## GeSi3 (space group C2/m, #12)
DFT (r2SCAN) results
cell volume per atom: 20.7 Å^3/atom